DFT results

Mg3Zn5O8 in Pm
functional: DFT (PBEsol)
atomic volume: 11.9 Å^3/atom